{"formula": "Y6AuAg5", "sg": "P2/m", "case": "La_{Y} (14-fold site), 1/12 substitution", "xc": "HSE06 hybrid DFT", "substitution energy E_sub [eV]": 0.3}
{"formula": "Mg7NiO8", "sg": "P4/mmm", "case": "V_{O} (q = 0) (site 3 of 4), 32-atom supercell", "xc": "r2SCAN meta-GGA", "net spin magnetic moment per cell [μ_B]": 3.974, "largest atomic spin magnetic moment [μ_B]": 1.674}
{"formula": "iridium pernitride (IrN2)", "sg": "P21/c", "case": "(001) slab, t_film = 9.3 Å", "xc": "MACE-MPA-0 (machine-learned potential)", "remark": "doubtful", "surface energy σ [J/m²]": 0.7}
{"formula": "NaLi2Sc6Nb3N12", "sg": "Fmm2", "xc": "DFT (PBEsol)", "heat of formation [eV per atom]": -1.5}
{"formula": "TiAl5", "sg": "C2/m", "xc": "vdW-DF-cx", "remark": "doubtful: it includes the strain energy of another functional's geometry", "heat of formation [eV per atom]": -0.1}
{"formula": "PdZn2F6", "sg": "P-31m", "case": "Pd_{i} (q = 0), 27-atom supercell", "xc": "r2SCAN+SOC", "remark": "doubtful: a missing or small moment may come from starting with too little spin, or none", "density of states within about 0.4 eV of the Fermi energy [states/eV per atom]": 0.215}
{"formula": "Ru6Ta5MoNi4", "sg": "Fmm2", "xc": "r2SCAN meta-GGA", "theoretical energy gap [eV]": 0.0}
{"formula": "MgPd5AlGa", "sg": "Fmm2", "xc": "DFT (PBEsol)", "density of states within about 0.4 eV of the Fermi energy [states/eV per atom]": 0.350, "ΔH_mix relative to MgPd5Al2 (I4/mmm) and MgPd5Ga2 (I4/mmm) [meV/atom]": -1.203}